K2MgGeTe4 (No. 121); r²SCAN; frequency of the lowest Γ-point optical mode (negative values denote imaginary frequencies): 56.69 cm⁻¹
Ag8Ge (No. 139); HSE06; density of electronic states g(E) within roughly 0.4 eV on either side of the Fermi level: 0.234 states/eV per atom
W2Mo2SiGe7 (I4mm); PBEsol; V/N: 14.7 Å³ per atom
VCr3Se3S3 (No. 1); LDA (remark: not the ground state); magnetic moment: 1.09 Bohr magnetons per atom
Ba2AuAs (No. 160); PBEsol; second-order elastic constant C33: 43.57 GPa; second-order elastic constant C44: 15.69 GPa; Poisson's ratio (Voigt–Reuss–Hill average): 0.297; longitudinal acoustic velocity (polycrystalline average): 2.682 km/s; transverse sound velocity vt of the polycrystalline aggregate: 1.440 km/s; Debye temperature from elastic constants: 144.6 K
chalcopyrite zinc germanium diarsenide (No. 122), ε_biax = +3.6% in the (001) plane; PET-OMAD-S (machine-learned potential); frequency of the lowest Γ-point optical mode (negative values denote imaginary frequencies): 71.54 cm⁻¹
MoO2Cl2 (dichlorodioxomolybdenum(VI)) (No. 26); r2SCAN+rVV10 (remark: doubtful); theoretical VBM–CBM gap: 2.43 eV
IrAgCuGa (No. 216), lattice parameters set to IrPdCuGa values; AM05; density of electronic states g(E) within roughly 0.2 eV on either side of the Fermi level: 0.358 states/eV per atom; average Fermi velocity: 7.513 10⁵ m/s